DFT results

crystal & symmetry & theory & result \\
\hline
BaYAgTe2S & Cmcm & r2SCAN+rVV10 & magnitude of C_Q(S) 6.99 MHz; position of the highest-frequency peak in the sulfur NQR spectrum 3.65 MHz \\
Cs2KMn(CN)6 & P21/c & r2SCAN & magnitude of C_Q(K) 0.861 MHz; position of the highest-frequency peak in the potassium NQR spectrum 0.483 MHz; EFG V_zz (Mn) 11.7 ×10²¹ V/m²; Mn quadrupolar asymmetry parameter η_Q 0.32; magnitude of C_Q(Mn) 93.2 MHz; position of the highest-frequency peak in the manganese NQR spectrum 27.4 MHz \\
LaPdAu2 & Cmcm & r2SCAN & magnitude of C_Q(Pd) 179 MHz; position of the highest-frequency peak in the palladium NQR spectrum 52.1 MHz \\
tetragonal ordered Mg0.25Hg0.25Zn0.5Se & I-42m, no. 121 & r2SCAN+rVV10 & magnitude of C_Q(Zn) 3.14 MHz; position of the highest-frequency peak in the zinc NQR spectrum 0.942 MHz; EFG V_zz (Se) -10.7 ×10²¹ V/m²; Se quadrupolar asymmetry parameter η_Q 0.42 \\
monoclinic Rb2ReF7 & C2/c, no. 15 & r2SCAN & magnitude of C_Q(Re) 1071 MHz; position of the highest-frequency peak in the rhenium NQR spectrum 316 MHz \\
hexagonal Ni6Ge2Sb & P-62m, no. 189 & r2SCAN & magnitude of C_Q(Sb) 224 MHz; position of the highest-frequency peak in the antimony NQR spectrum 67.3 MHz \\
tetragonal CZTS & I-42m, no. 121 & r2SCAN & magnitude of C_Q(S) 18.0 MHz; position of the highest-frequency peak in the sulfur NQR spectrum 9.24 MHz \\
Ba3Ir4Zn4 & I-43m & r2SCAN & magnitude of C_Q(Zn) 29.4 MHz; position of the highest-frequency peak in the zinc NQR spectrum 8.82 MHz \\
BaSrRhCu & R3m & r2SCAN+rVV10 & magnitude of C_Q(Cu) 22.6 MHz; position of the highest-frequency peak in the copper NQR spectrum 11.3 MHz \\
monoclinic Sr2N2S & C2/c, no. 15 & r2SCAN & magnitude of C_Q(N) 0.228 MHz; position of the highest-frequency peak in the nitrogen NQR spectrum 0.208 MHz; EFG V_zz (S) -0.69 ×10²¹ V/m²; S quadrupolar asymmetry parameter η_Q 0.88; magnitude of C_Q(S) 1.16 MHz; position of the highest-frequency peak in the sulfur NQR spectrum 0.649 MHz \\
orthorhombic Sr2CaPt & Cmcm, no. 63 & r2SCAN+rVV10 & magnitude of C_Q(Ca) 2.66 MHz; position of the highest-frequency peak in the calcium NQR spectrum 0.564 MHz \\
orthorhombic Rb2CrCl5·H2O & Pnma, no. 62 & r2SCAN+U & magnitude of C_Q(Cr) 4.80 MHz; position of the highest-frequency peak in the chromium NQR spectrum 2.40 MHz; EFG V_zz (O) -15.2 ×10²¹ V/m²; O quadrupolar asymmetry parameter η_Q 0.57; magnitude of C_Q(O) 9.40 MHz; position of the highest-frequency peak in the oxygen NQR spectrum 2.67 MHz \\
monoclinic Cs2BeI5 & Cm, no. 8 & r2SCAN+rVV10 & magnitude of C_Q(Be) 0.366 MHz; position of the highest-frequency peak in the beryllium NQR spectrum 0.188 MHz \\
orthorhombic CaAu3Zn2 & Cmcm, no. 63 & r2SCAN & magnitude of C_Q(Zn) 10.3 MHz; position of the highest-frequency peak in the zinc NQR spectrum 3.09 MHz \\
monoclinic Ti8TaNb2 & C2/m, no. 12 & r2SCAN & magnitude of C_Q(Nb) 42.6 MHz; position of the highest-frequency peak in the niobium NQR spectrum 6.92 MHz \\
TiVSe3 & R-3 & r2SCAN & magnitude of C_Q(V) 0.608 MHz; position of the highest-frequency peak in the vanadium NQR spectrum 0.130 MHz; EFG V_zz (Se) -5.86 ×10²¹ V/m²; Se quadrupolar asymmetry parameter η_Q 0.33 \\
rhombohedral CsLaCo2Br8 & R-3, no. 148 & r2SCAN+U+rVV10 & magnitude of C_Q(La) 7.31 MHz; position of the highest-frequency peak in the lanthanum NQR spectrum 1.57 MHz; EFG V_zz (Co) 0.77 ×10²¹ V/m²; Co quadrupolar asymmetry parameter η_Q 0.00; magnitude of C_Q(Co) 7.81 MHz; position of the highest-frequency peak in the cobalt NQR spectrum 1.67 MHz \\
La2ZnO2 & I4/mmm & r2SCAN & magnitude of C_Q(Zn) 33.3 MHz; position of the highest-frequency peak in the zinc NQR spectrum 9.99 MHz; EFG V_zz (O) 0.58 ×10²¹ V/m²; O quadrupolar asymmetry parameter η_Q 0.00; magnitude of C_Q(O) 0.362 MHz; position of the highest-frequency peak in the oxygen NQR spectrum 0.109 MHz \\
tetragonal La2Au4ZnAl3 & P-4m2, no. 115 & r2SCAN & magnitude of C_Q(Zn) 2.72 MHz; position of the highest-frequency peak in the zinc NQR spectrum 0.817 MHz \\
orthorhombic CaPd2Au10 & Fmmm, no. 69 & r2SCAN & magnitude of C_Q(Pd) 86.6 MHz; position of the highest-frequency peak in the palladium NQR spectrum 24.9 MHz \\
orthorhombic Sr2ZnSbP & Cmc2_1, no. 36 & r2SCAN+rVV10 & magnitude of C_Q(Sb) 116 MHz; position of the highest-frequency peak in the antimony NQR spectrum 32.4 MHz; EFG V_zz (P) 4.21 ×10²¹ V/m²; P quadrupolar asymmetry parameter η_Q 0.66 \\
CaZnSi & P63/mmc & r2SCAN & magnitude of C_Q(Zn) 35.5 MHz; position of the highest-frequency peak in the zinc NQR spectrum 10.7 MHz; EFG V_zz (Si) -0.06 ×10²¹ V/m²; Si quadrupolar asymmetry parameter η_Q 0.00 \\
rhombohedral SrZr(BO3)2 & R-3, no. 148 & r2SCAN & magnitude of C_Q(Zr) 9.06 MHz; position of the highest-frequency peak in the zirconium NQR spectrum 2.72 MHz; EFG V_zz (B) 2.72 ×10²¹ V/m²; B quadrupolar asymmetry parameter η_Q 0.00; magnitude of C_Q(B) 2.67 MHz; position of the highest-frequency peak in the boron NQR spectrum 1.34 MHz \\
hexagonal Ca2NiAl3 & P6_3/mmc, no. 194 & r2SCAN & magnitude of C_Q(Ni) 7.66 MHz; position of the highest-frequency peak in the nickel NQR spectrum 3.83 MHz; EFG V_zz (Al) -1.38 ×10²¹ V/m²; Al quadrupolar asymmetry parameter η_Q 0.16; magnitude of C_Q(Al) 4.88 MHz; position of the highest-frequency peak in the aluminum NQR spectrum 1.46 MHz \\
Na2ClF6 & P21/c & r2SCAN & magnitude of C_Q(Cl) 101 MHz; position of the highest-frequency peak in the chlorine NQR spectrum 50.3 MHz \\
cubic GaMo4Se8 & - & r2SCAN & magnitude of C_Q(Mo) 1.35 MHz; position of the highest-frequency peak in the molybdenum NQR spectrum 0.383 MHz \\
monoclinic C6H14N8NiO2 & P2_1/c, no. 14 & r2SCAN+rVV10 & magnitude of C_Q(O) 13.0 MHz; position of the highest-frequency peak in the oxygen NQR spectrum 3.60 MHz \\
rhombohedral Ca2AuO2Cl & R-3m, no. 166 & r2SCAN & magnitude of C_Q(O) 6.16 MHz; position of the highest-frequency peak in the oxygen NQR spectrum 1.85 MHz; EFG V_zz (Cl) 1.60 ×10²¹ V/m²; Cl quadrupolar asymmetry parameter η_Q 0.00; magnitude of C_Q(Cl) 3.16 MHz; position of the highest-frequency peak in the chlorine NQR spectrum 1.58 MHz \\
wallisite TlPbCuAs2S5 & - & r2SCAN & magnitude of C_Q(Cu) 39.3 MHz; position of the highest-frequency peak in the copper NQR spectrum 19.9 MHz \\
monoclinic SrMoSiO5 & C2/c, no. 15 & r2SCAN+U & magnitude of C_Q(Mo) 6.88 MHz; position of the highest-frequency peak in the molybdenum NQR spectrum 1.83 MHz; EFG V_zz (Si) 0.64 ×10²¹ V/m²; Si quadrupolar asymmetry parameter η_Q 0.32 \\
tetragonal MoCrAl & I4mm, no. 107 & r2SCAN & magnitude of C_Q(Cr) 6.31 MHz; position of the highest-frequency peak in the chromium NQR spectrum 3.16 MHz; EFG V_zz (Al) -1.25 ×10²¹ V/m²; Al quadrupolar asymmetry parameter η_Q 0.00; magnitude of C_Q(Al) 4.45 MHz; position of the highest-frequency peak in the aluminum NQR spectrum 1.33 MHz \\
orthorhombic MnAu5Al2 & Pbam, no. 55 & r2SCAN & magnitude of C_Q(Al) 2.49 MHz; position of the highest-frequency peak in the aluminum NQR spectrum 0.721 MHz \\